Compound	Space group	Functional	Remark	Mixing energy relative to Ca2AuZn3 and Sr2AuZn3 in the Cm structure [meV per atom]
ordered Sr0.5Ca1.5AuZn3	Pm	DFT-LDA	doubtful: it includes the strain energy of another functional's geometry	0.123
Zn3AuCaSr	Cm	PET-OMat-S (machine-learned potential)	doubtful: the cell and its end members may not have kept one structure	12.29